Within r²SCAN with spin-orbit coupling, NaCa3OsO6 in R-3c is found to have a net canted moment per magnetic ion of 0.000 μB and an angle of spin canting of 0.00 °.